Calculated properties

Formula; Symmetry; Method; Remark; Largest imaginary phonon frequency [1/cm]; Maximum phonon frequency [1/cm]; Highest LO phonon frequency at Γ [1/cm]
Ge₂MoO₆; C2/c; r²SCAN+U; has imaginary modes; -58; 1001; 1001